Calculated properties

PBEsol predicts that BeMg₃S₄ (I4̄2m, tetragonal) (remark: without LO-TO splitting) has a top optical phonon of 504 cm-1.

PBEsol predicts that half-Heusler VFeSb (-2.4% (001) biaxial strain) (remark: without LO-TO splitting) has a top optical phonon of 300 cm-1.

r2SCAN gives MnRuP₄ (P2/m, monoclinic) (remark: doubtful; without LO-TO splitting) a top optical phonon of 477 cm-1.

PBEsol gives Cr₃MnAl₂ (P4mm, tetragonal) (remark: without LO-TO splitting) a top optical phonon of 422 cm-1.

r2SCAN gives Ba₂ScNaO₄ (P4/mmm, tetragonal) (remark: without LO-TO splitting) a top optical phonon of 529 cm-1.

SevenNet-l3i5 (machine-learned potential) predicts that Ti₃NbSi₂ (Cmmm, orthorhombic) (remark: without LO-TO splitting) has a top optical phonon of 314 cm-1.

EAM (force field) gives MoPt2-type WPt₂ (+3% biaxial (001) strain at constant perpendicular cell length) (remark: without LO-TO splitting) a top optical phonon of 125 cm-1.

PET-OMat-S (machine-learned potential) gives HfZr₂TaN₄ (P3m1, trigonal) (remark: without LO-TO splitting) a top optical phonon of 647 cm-1.

r2SCAN predicts that MgZn₂STeSe (C2, monoclinic) (remark: without LO-TO splitting) has a top optical phonon of 335 cm-1.

PET-OMat-S (machine-learned potential) gives MgSc2Pd3 (P4/mmm) (+1.2% uniaxial strain along [110]) (remark: without LO-TO splitting) a top optical phonon of 269 cm-1.

HSE06 predicts that Cd₂Hg₂ZnS₅ (I4̄m2, tetragonal) (-1.5% (001) biaxial strain) (remark: without LO-TO splitting) has a top optical phonon of 306 cm-1.

MACE-MPA-0 (machine-learned potential) predicts that Ti2ZnN (P63/mmc) (-2.4% uniaxial strain along [1-100]) (remark: without LO-TO splitting) has a top optical phonon of 501 cm-1.

PBEsol predicts that FeSi-type RuGe (-0.5% [110] uniaxial strain) (remark: without LO-TO splitting) has a top optical phonon of 302 cm-1.

r2SCAN gives AgGaSnSe₄ (I4̄, tetragonal) (remark: without LO-TO splitting) a top optical phonon of 245 cm-1.

SevenNet-0 (machine-learned potential) predicts that Zr₂PtAl₃ (P3m1, trigonal) (lattice fixed to that of Ti₂PtAl₃) (remark: without LO-TO splitting) has a top optical phonon of 451 cm-1.

PET-OMat-S+D3(BJ) (machine-learned potential) predicts that MgBi2O6 (P42/mnm) (+3% uniaxial strain along [001]) (remark: without LO-TO splitting) has a top optical phonon of 632 cm-1.

PET-OMAD-S (machine-learned potential) predicts that Ta₄WMoAg₂ (Amm2, orthorhombic) (remark: without LO-TO splitting) has a top optical phonon of 225 cm-1.

r2SCAN gives Ti₃Mn₂Pd (P4/mmm, tetragonal) (remark: without LO-TO splitting) a top optical phonon of 370 cm-1.

r2SCAN predicts that Au₄AgSn₃ (Pmm2, orthorhombic) (+2% uniaxial deformation along [001], cell otherwise fixed) (remark: without LO-TO splitting) has a top optical phonon of 163 cm-1.

BLYP gives Au₂AgZn (P4/mmm, tetragonal) (at p = 3 GPa) (remark: doubtful: the pseudopotential, basis or grid may have caused an error; without LO-TO splitting) a top optical phonon of 147 cm-1.

r2SCAN+D3(BJ) gives Ba₂LaNbO₆ (C2/m, monoclinic) (+2% uniaxial deformation along [010], cell otherwise fixed) (remark: without LO-TO splitting) a top optical phonon of 755 cm-1.

r2SCAN+D3(BJ) gives ZrTa₃Si₄Te₄ (I4mm, tetragonal) (-1.2% (001) biaxial strain) (remark: without LO-TO splitting) a top optical phonon of 456 cm-1.

MACE-MPA-0 (machine-learned potential) predicts that TaO (Fm3̄m, cubic) (remark: without LO-TO splitting) has a top optical phonon of 313 cm-1.

LDA gives Ge₄PbC₃ (P3m1, trigonal) (remark: without LO-TO splitting) a top optical phonon of 860 cm-1.

PBEsol gives ZrTiNi₂Cu₂In₂ (P4̄m2, tetragonal) (lattice fixed to that of ZrTiPd₂Cu₂In₂) (remark: without LO-TO splitting) a top optical phonon of 199 cm-1.

PBEsol gives RbKSe₆At₂ (R3, rhombohedral) (remark: without LO-TO splitting) a top optical phonon of 254 cm-1.

PBEsol gives Rb₂GeSeTe (P2₁/m, monoclinic) (lattice fixed to that of K₂GeSeTe) (remark: without LO-TO splitting) a top optical phonon of 263 cm-1.

MACE-MPA-0 (machine-learned potential) predicts that Ni₆Ga₄AlSn (I4/mmm, tetragonal) (remark: without LO-TO splitting) has a top optical phonon of 266 cm-1.

MACE-MPA-0 (machine-learned potential) gives MgSc₂O₄ (Cmcm, orthorhombic) (remark: without LO-TO splitting) a top optical phonon of 634 cm-1.

PBEsol gives RbSnAlF6 (P1) (remark: without LO-TO splitting) a top optical phonon of 603 cm-1.

HSE06 predicts that Pt₂SSe (P4̄m2, tetragonal) (remark: without LO-TO splitting) has a top optical phonon of 437 cm-1.

r2SCAN+D3(BJ) predicts that ZrSn₂S₅Se (P3m1, trigonal) (-0.8% (0001) biaxial strain) (remark: without LO-TO splitting) has a top optical phonon of 360 cm-1.